First-principles data

crystal; space group; system; method; remark; result
scandium niobate; Pnc2, no. 30; -; r2SCAN meta-GGA; doubtful; average electron effective mass 2.66 mₑ
ordered CuIn0.5Al0.5S2; I-42m, no. 121; -1.5% uniaxial strain parallel to [001]; HSE06 hybrid DFT; -; "calculated E_g^dir 1.772 eV; total energy per atom referenced to zero strain 0.754 meV/atom; uniaxial stress σ (positive in tension) -0.798 GPa"
zinc-blende AlP; F-43m; +3% shear strain between [110] and [001]; r2SCAN meta-GGA; -; "total energy per atom referenced to zero strain 3.858 meV/atom; shear stress 2.006 GPa"
Cu4SiGeSe6; Cm; -; r2SCAN meta-GGA; -; formation energy -0.3 eV/atom